Computed values

Crystal & Symmetry & Case & Method & Result \\
\hline
tetragonal lanthanum copper oxyselenide (LaCuOSe) & P4/nmm, tetragonal & (103) facet & r2SCAN meta-GGA & surface energy 0.74 J/m2 \\
monoclinic Li₅TaO₅ & C2/m, monoclinic & - & HSE06 hybrid DFT & computed band gap 5.44 eV \\
tetragonal magnesium indium telluride (MgIn₂Te₄) & I4̄, tetragonal & - & HSE06 hybrid DFT & computed least direct gap 2.03 eV \\
tetragonal Al₂SbAs & I4̄2d, tetragonal & - & r2SCAN+rVV10 & energy of formation -0.40 eV/atom \\
monoclinic Hf₂PtCu & P2₁/m, monoclinic & - & r2SCAN meta-GGA & shear modulus 55 GPa; Young's modulus 149 GPa \\
Sr2MgAl3 & Cm & - & r2SCAN meta-GGA & computed band gap 0.00 eV \\
AgZnInSe3 & Cm & - & r2SCAN+rVV10 & shear modulus 17 GPa; Young's modulus 46 GPa \\
monoclinic lanthanum tantalate & - & - & HSE06 hybrid DFT & complexity factor of the electrons in HSE06 3.2; electron mass in HSE06, in the lightest direction 0.55 mₑ; electron mass in HSE06, in the heaviest direction 3.86 mₑ; least vertical distance from the electrons' band to the next, near its edge, in HSE06 0.00 eV; assured complexity factor of the electrons in HSE06 1.5; assured density-of-states mass of the electrons in HSE06 1.65 mₑ \\